DFT results

trigonal CaZn<sub>2</sub>CoTe<sub>4</sub> (P3m1)
functional: DFT-r2SCAN
density: 5.63 g/cm3
decomposition energy (negative if stable): 99 meV per atom
E<sub>coh</sub>: 3.05 eV atom⁻¹
DOS at the Fermi level: 0.15 per eV per atom

NaAl(CO3)2 (R-3)
functional: DFT-r2SCAN
shear modulus: 52 GPa
E: 128 GPa

monoclinic CrNbO<sub>5</sub> (P2<sub>1</sub>)
functional: r2SCAN+U+rVV10
remark: the magnetic order is undecided
net magnetic moment μ: 0.14 μB/atom

FeCo2Si5 (C2/m), no spin
functional: DFT-r2SCAN
density: 5.47 g/cm3
E<sub>coh</sub>: 4.91 eV atom⁻¹
DOS at the Fermi level: 0.346 per eV per atom

tetragonal CuBeO<sub>2</sub> (P4<sub>2</sub>/mmc)
functional: r2SCAN+U
stabilisation energy of non-collinear magnetic order with respect to the lowest-energy collinear order: 0.0 meV per magnetic atom
energy gain of noncollinear order at fixed geometry: 0.0 meV per magnetic atom
stabilisation energy of non-coplanar magnetic order with respect to the lowest-energy planar or collinear order: 0.0 meV per magnetic atom
stabilisation energy of the lowest-energy order found (collinear or non-collinear) with respect to the candidate's own magnetic order: 0.0 meV per magnetic atom
net magnetisation per magnetic atom with non-collinear spins allowed: 0.00 Bohr magnetons
net magnetization μ₀M with unconstrained spin directions: 0.00 T

W4Tc (P42/mmc)
functional: DFT-r2SCAN
density: 17.58 g/cm3
decomposition energy (negative if stable): 72 meV per atom
E<sub>coh</sub>: 7.55 eV atom⁻¹
DOS at the Fermi level: 0.77 per eV per atom

tetragonal potassium ferrite (KFeO<sub>2</sub>) (I-42d)
functional: r2SCAN+U
shear modulus: 23 GPa
E: 61 GPa

AlTiSe3 (Cmc21)
functional: HSE06+D3
V/N: 22.4 A^3/atom

rutile ruthenium(IV) oxide
functional: DFT-r2SCAN
net magnetic moment μ: 0.00 μB/atom

ScNi4Si3 (Cmcm)
functional: DFT-r2SCAN
formation energy from the elements: -0.69 eV atom⁻¹

triclinic CsKCoH<sub>3</sub> (P-1)
functional: DFT-r2SCAN
formation energy from the elements: -0.19 eV atom⁻¹

triclinic Cr<sub>5</sub>VO<sub>10</sub> (P1)
functional: r2SCAN+U
formation energy from the elements: -2.32 eV atom⁻¹